Calculated properties

With PBE0-D3(BJ)//ωB97X-D3(BJ), we obtain for the gas-phase insertion MoCp2Cl2 + SiH2 → Mo(SiH2Cl)Cp2Cl (remark: the same calculation in ωB97M-V missed its lab check on transition metals' reaction enthalpies) an enthalpy change of the reaction at 298 K of -352.4 kJ mol⁻¹.